## V4AlGeC2 (P-6m2, hexagonal)
DFT-PBEsol results
net magnetic moment: 0.00 μB per atom

## orthorhombic MgSiN2
hybrid DFT (HSE06) results
net magnetic moment: 0.00 μB per atom

## U2O2Se (P-3m1)
DFT (r2SCAN) results
net magnetic moment: 0.00 μB per atom

## Os3Ge7 (Im-3m)
DFT (r2SCAN) results
net magnetic moment: 0.00 μB per atom